Simulation summary

InSbTe3 (R3m); r²SCAN with spin–orbit coupling (remark: The undoped crystal's own electrons and holes change the coefficient by 10 μV/K or more up to 10¹⁹ per cm³ at 300 K, up to 10²⁰ at 600 K and up to 10²⁰ at 900 K, and the second set's often at heavier doping and lower temperature too. Those values, of which some even have their sign reversed, hang on the overlap, and on giving electrons and holes the same relaxation time. r2SCAN can close a real gap. HSE06 gives these bands a gap of 0.12 eV); intrinsic a-axis thermopower at 300 K: -57 μV/K; intrinsic a-axis thermopower at 600 K: -62 μV/K; intrinsic a-axis thermopower at 900 K: -46 μV/K; intrinsic Seebeck coefficient along the c axis at 300 K: -107 μV/K; intrinsic Seebeck coefficient along the c axis at 600 K: -130 μV/K; intrinsic Seebeck coefficient along the c axis at 900 K: -124 μV/K
AgFeV2O7 (P-1); r²SCAN+U; average phonon frequency of the Ag atoms: 82 cm⁻¹; average phonon frequency of the Fe atoms: 231 cm⁻¹; average phonon frequency of the V atoms: 410 cm⁻¹; average phonon frequency of the O atoms: 415 cm⁻¹
K3Eu(PO4)2 (P2_1/m); r²SCAN (remark: without LO-TO splitting); top zone-centre optical mode: 1096 cm⁻¹
BaTm2S4 (Pnma); r²SCAN+rVV10; volume per atom: 24.6 Å3/atom